RbHgAlF6 [P312, #149] by HISS+SOC (remark: doubtful) → hole conductivity effective mass (directional harmonic mean) 5.174 m_0
ordered AgInZrTe1.5Se1.5 [Pm, #6] by MGGAC → hole conductivity effective mass (directional harmonic mean) 0.515 m_0
SnSc2Te4 [R-3m, #166] by r2SCAN+SOC → hole conductivity effective mass (directional harmonic mean) 0.552 m_0
MgOCl [C2/m, #12] by rVV10 (remark: doubtful) → hole conductivity effective mass (directional harmonic mean) 1.703 m_0
CdZn5STe5 [Cm, #8] by r2SCAN → hole conductivity effective mass (directional harmonic mean) 0.298 m_0, maximum zone-centre phonon frequency ω_max of the modelled cell 288.6 cm⁻¹
YLaAl2O6 [R-3] by LDA → hole conductivity effective mass (directional harmonic mean) 1.491 m_0
NaTlI2 [R3m, #160] by LDA → hole conductivity effective mass (directional harmonic mean) 0.628 m_0
CsCuCl2 [P4/nmm, #129] by r2SCAN (remark: doubtful) → hole conductivity effective mass (directional harmonic mean) 2.623 m_0